Relaxed structures from a DFT study of the reaction Ga-O + CH3OH → Ga-OCH3 + H-O of one molecule with one Ga-O bond in amorphous InGaZnO4

They can include metastable forms, forms that only their symmetry keeps from distorting, and reference structures, such as a clean host or a free molecule. Many lattices were held, and may come from another functional. Learned potentials proposed many of the starting structures, and made any amorphous part.

A cell of the film after the reaction (1 C, 15 Ga, 4 H, 15 In, 61 O and 15 Zn atoms), relaxed in r2SCAN+rVV10:
111
Lattice="10.9419 -0.1545 -0.3054 -0.1543 10.8275 0.1585 -0.3011 0.157 10.7519" pbc="T T T"
O 7.463 4.795 0.017
Zn 6.944 0.836 0.194
Zn 2.378 3.585 0.166
O 7.395 9.793 0.176
In 5.47 5.279 0.31
O -0.004 7.341 0.528
O 1.986 8.975 0.453
Zn 5.71 8.763 0.605
O 0.093 4.188 0.739
O 2.378 5.613 0.702
H 0.585 1.838 0.752
Ga 2.825 10.476 1.133
O 4.624 10.513 1.227
O 4.719 7.054 1.263
O 8.417 7.26 1.31
O 10.043 9.864 1.406
In 9.711 1.007 1.612
O 6.336 1.926 1.677
O 2.789 2.601 1.74
Ga 4.644 2.687 1.784
O 9.127 3.031 1.857
Ga 8.323 9.217 1.856
In 0.389 8.494 2.23
O 4.938 4.481 2.32
O 6.543 8.85 2.462
O 8.137 0.143 2.679
In 3.05 5.902 2.677
In 0.083 4.024 2.795
O 1.943 10.405 2.766
In 5.939 0.006 2.895
Zn 7.659 2.715 2.943
Ga 8.711 6.553 2.997
O 1.886 7.549 3.268
In 2.349 1.487 3.392
O 0.238 1.923 3.373
O 9.583 8.169 3.421
O 4.506 1.573 3.542
O 9.944 5.318 3.458
O 1.917 4.46 3.726
O 7.037 6.224 3.709
Ga 5.825 7.781 3.731
Ga 5.72 4.847 3.975
O 4.535 6.459 4.117
Zn 2.688 9.095 4.112
O 4.57 9.321 4.219
O 6.87 3.461 4.461
O 6.561 0.252 5.048
Zn 10.461 8.776 5.038
O 8.839 2.142 5.313
O 4.531 4.073 5.307
Zn 10.493 5.455 5.269
O 2.18 1.864 5.42
O 6.578 8.265 5.38
In -0.064 1.885 5.485
In 5.319 2.02 5.467
Ga 8.287 0.346 5.62
O 1.523 9.528 5.604
O 9.845 10.512 5.564
In 2.429 4 5.751
Zn 4.138 6.617 5.955
Ga 5.272 9.58 6.008
O 0.309 3.942 6.187
O 8.519 5.406 6.182
Ga 8.111 3.576 6.288
Ga 7.377 6.924 6.346
O 4.408 0.277 6.545
O -0.152 7.286 6.453
O 2.46 5.948 6.638
In 2.239 0.286 6.883
O 3.908 8.275 6.939
O 6.515 2.912 7.073
O 5.794 6.248 7.131
In 1.748 7.942 7.12
Zn 5.276 4.41 7.249
O 8.341 0.21 7.484
O 0.491 1.482 7.52
O 8.407 7.903 7.486
O 3.585 3.6 7.72
Zn 9.729 6.544 7.684
Zn 10.205 10.583 7.742
O 5.965 9.412 7.827
O 9.006 3.248 8.055
Zn 0.014 3.334 8.105
O 1.125 9.62 8.283
Zn 7.671 1.742 8.435
Ga 5.154 7.672 8.445
Zn 2.67 5.192 8.476
Ga 4.678 10.58 8.648
O 3.245 0.813 8.706
In 7.77 9.329 8.963
Zn 4.315 2.469 9.107
O 5.833 1.191 9.164
O 1.192 7.134 9.16
O 1.136 4.371 9.304
O 4.121 6.246 9.299
O 9.786 9.561 9.321
O 9.398 5.735 9.395
H 2.53 0.805 9.456
O 4.244 8.996 9.648
O 6.634 7.523 9.69
H 0.157 1.836 9.758
Ga 0.346 8.759 9.887
In 8.826 3.71 10.327
O 8.461 1.674 10.366
Ga 8.041 6.58 10.43
Ga 0.321 5.873 10.51
O 1.862 1.076 10.606
In 2.912 7.555 10.551
H -0.115 0.39 10.724
C 0.48 1.303 10.657
O 4.186 3.565 10.672

A cell of the film after the gas was taken out (15 Ga, 15 In, 60 O and 15 Zn atoms), relaxed in r2SCAN+rVV10:
105
Lattice="10.9419 -0.1545 -0.3054 -0.1543 10.8275 0.1585 -0.3011 0.157 10.7519" pbc="T T T"
O 4.521 3.535 0.011
Zn 2.396 3.556 0.149
O 7.467 9.717 0.179
Zn 6.907 0.773 0.272
In 5.414 5.449 0.293
O 1.966 9.558 0.319
O 0.663 7.462 0.496
Ga 3.225 0.133 0.695
Zn 5.657 8.696 0.715
O 0.124 4.007 0.805
O 2.379 5.444 0.769
O 8.643 7.104 1.061
O 2.91 2.002 1.331
O 10.029 9.987 1.349
O 4.825 10.496 1.276
O 4.501 7.116 1.37
Ga 8.478 8.928 1.647
In 9.606 1.058 1.742
O 6.361 1.917 1.749
Ga 4.693 2.715 1.796
O 9.051 3.135 1.968
In 0.678 8.841 2.113
O 4.893 4.487 2.389
O 6.77 8.933 2.554
In 3.126 5.919 2.707
O 2.18 10.464 2.652
In 0.047 4.043 2.876
Ga 8.803 6.494 2.854
In 5.958 0.045 3.015
O 2.008 7.6 3.117
Zn 7.669 2.645 3.156
O 9.544 8.199 3.212
O 8.134 0.603 3.299
In 2.33 1.486 3.42
O 0.238 1.93 3.4
O 7.084 6.219 3.484
O 4.455 1.673 3.593
O 2.051 4.234 3.556
O 10.072 5.419 3.56
Ga 6.063 7.825 3.878
Ga 5.734 4.894 4.017
Zn 2.859 9.107 4.007
O 4.673 6.52 4.196
O 4.732 9.312 4.325
O 6.78 3.482 4.582
Zn 10.439 8.859 4.8
O 1.416 9.392 5.241
O 6.407 0.296 5.276
Ga 8.263 0.457 5.345
O 8.844 2.269 5.44
O 4.453 4.152 5.417
O 2.127 1.936 5.507
Zn 10.276 5.623 5.487
O 9.858 10.599 5.509
In -0.063 1.978 5.568
In 5.188 2.074 5.592
O 6.726 8.221 5.621
In 2.331 4.109 5.674
Zn 4.13 6.65 6
O 0.243 4.086 6.202
O 8.345 5.423 6.165
O 10.544 7.386 6.237
Ga 5.265 9.599 6.198
Ga 7.964 3.624 6.38
O 2.379 6.042 6.554
Ga 7.288 6.829 6.7
O 4.278 0.417 6.895
In 1.721 8.212 6.916
O 3.911 8.346 6.928
O 6.384 2.951 7.184
O 5.624 6.227 7.339
O 8.349 0.236 7.39
Zn 5.067 4.388 7.388
In 2.337 1.091 7.548
Zn 10.202 10.639 7.53
O 0.343 1.73 7.707
O 3.386 3.414 7.831
O 5.884 9.41 8.035
Zn 9.988 7.147 8.089
O 1.233 10.043 8.052
O 8.848 3.333 8.176
Zn -0.176 3.566 8.183
O 8.006 7.466 8.287
Zn 7.668 1.742 8.437
Zn 2.492 5.319 8.391
Ga 4.927 7.703 8.615
O 1.246 7.486 8.894
O 9.848 9.208 8.904
Ga 4.553 10.62 8.884
In 7.771 9.528 8.952
O 5.899 1.177 9.237
Zn 4.44 2.521 9.298
O 1.056 4.507 9.342
O 3.827 6.298 9.365
O 3.252 0.907 9.533
O 9.546 5.797 9.543
O 4.022 9.022 9.738
Ga 0.654 9.167 9.651
Ga 7.852 6.571 10.093
O 6.131 7.395 10.126
In 8.766 3.714 10.44
O 8.458 1.64 10.496
O 7.057 4.91 10.491
Ga 0.293 5.803 10.701
In 2.635 7.614 10.715
